First-principles data

BNaO3Sr in P2_1/c, Cd(Na) defect, site fraction 1/8 | PBEsol | net μ_spin per cell: 1 Bohr magnetons | maximum local spin moment: 0.188 Bohr magnetons
Ag2BiO3 in Pnn2, Br(O) defect (site 1 of 3), site fraction 1/12 | r²SCAN+D3(BJ)-ATM | net μ_spin per cell: 1 Bohr magnetons | maximum local spin moment: 0.168 Bohr magnetons